Calculated properties

The reaction O-H* + SiH2Cl2 → O-SiH2Cl* + HCl (first ligand exchange) on Ge(100)-(2×1):OH,H with one OH and one H per dimer and the OH groups aligned along one side of the row (periodic surface cell, 1.28 nm²) was studied in transition-state theory on RPBE//r²SCAN+rVV10 (remark: r2SCAN+rVV10 missed its lab check on barriers; this method's largest rise lies between other states), where its log10(rate/s⁻¹) per free site from the gas at 1 Torr, 100 °C equals -8.1, its log10(rate/s⁻¹) per free site from the gas at 1 Torr, 200 °C equals -6.3, its log10(rate/s⁻¹) per free site from the gas at 1 Torr, 300 °C equals -5.1 and its log10(rate/s⁻¹) per free site from the gas at 1 Torr, 400 °C equals -4.2.
Within transition-state theory on rev-vdW-DF2//r²SCAN+rVV10, the etch step (*O)Si(OH)3 + H2O(g) → *OH + Si(OH)4(g) (H2O breaking the last Si-O back bond; once the site has reacted with 2 H2O) on amorphous SiO₂ surface bearing 1.4 free OH groups per square nanometer (at the silicon atom originally bound to oxygen at 1.61, 1.63, 1.63 and 1.63 Å, with the 1.63 Å bond being cleaved, 1.45 nm² slab model) (remark: r2SCAN+rVV10 missed its lab check on barriers; one patch of a glass that a learned potential made; one site of one small amorphous model; the products lie above the transition state; the reference surface relaxed to a lower form; the surface is metastable, as it has a lower form) is found to have a log10(r/s⁻¹) for barrier crossing per vacant site from the gas at 1 Torr and 25 °C of -12.6, a log10(r/s⁻¹) for barrier crossing per vacant site from the gas at 1 Torr and 250 °C of -6.6, a log10(r/s⁻¹) for barrier crossing per vacant site from the gas at 1 Torr and 600 °C of -3.3, a log10 of the rate constant in s⁻¹ for reaction from the adsorbed state at 25 °C of -12.6, a log10 of the rate constant in s⁻¹ for reaction from the adsorbed state at 250 °C of -2.1 and a log10 of the rate constant in s⁻¹ for reaction from the adsorbed state at 600 °C of 3.4.